Computed values

Crystal, Space group, System, Theory, Remark, Result
AuCu₂NiSn₂, C2/m, -, r2SCAN+rVV10, -, theoretical bandgap energy 0.00 eV
InGe₆Te₈, R3̄, "free-standing 2D crystal, 1L nanosheet", rMS-RPBEl, doubtful: it includes the strain energy of another functional's geometry, ΔEf -0.04 eV per atom
ordered Ga₀.₅Al₀.₅As₀.₂₅Sb₀.₇₅, Cm, -, DFT (PBEsol), -, density of states within about 0.4 eV of the Fermi energy 0.057 states/eV per atom
RuCoGaGe, F4̄3m, -, DFT (PBEsol), -, compression modulus 212 GPa
hexagonal close-packed titanium, -, "substitutional Co, site fraction 1/36", BEEF-vdW, -, density of states within about 0.4 eV of the Fermi energy 1.389 states/eV per atom
pyrite lithium superoxide, -, "(001) slab, thickness t = 9.6 Å", r2SCAN meta-GGA, -, average nearest-neighbor distance 1.555 Å; slab thickness between the outermost nuclei 6.868 Å
La₄GeP₂Se, P1̄, -, optPBE-vdW, doubtful: it includes the strain energy of another functional's geometry, ΔEf -1.57 eV per atom
Au3Ag9Sn4, P3m1, "Pd substituting for Ag (site 4 of 9), 2.78% Pd", r2SCAN meta-GGA, doubtful, density of states within about 0.4 eV of the Fermi energy 0.339 states/eV per atom
Ca₄RhAu₃, R3̄m, "(101̄0) slab, thickness t = 4.3 Å", MACE-MPA-0 (machine-learned potential), -, specific surface energy 0.64 J m-2
TaCrAlC, P6̄m2, -, N12, doubtful: it includes the strain energy of another functional's geometry, ΔEf -0.35 eV per atom
Nb₃W₂Mo, P4mm, "neutral W vacancy (14-fold site), 24-atom simulation cell, with respect to the elemental phases", PET-OMAD-S (machine-learned potential), -, ΔEf 3.37 eV
ordered In₀.₅Al₀.₅P₀.₅Sb₀.₅, P3m1, "neutral antisite Sb on the P sublattice, periodic cell with 36 atoms", MS-B86bl, -, density of states within about 0.4 eV of the Fermi energy 0.073 states/eV per atom
Pd3CuZn, Cmcm, -, GAM, doubtful, density of states within about 0.2 eV of the Fermi energy 0.373 states/eV per atom
Li3BaNb4O12, Im-3, "Au substituting for Li, 1 in 6", r2SCAN meta-GGA, -, density of states within about 0.4 eV of the Fermi energy 0.145 states/eV per atom
Bi2Al4O9, Pbam, "Ge substituting for Bi, 1 in 4", DFT (PBEsol), -, substitution energy E_sub 0.57 eV
Mg₄VO₅, I4/m, "(001) slab, thickness t = 6.4 Å", HSE06 hybrid DFT, not the ground state, E_vac − E_CBM 1.36 eV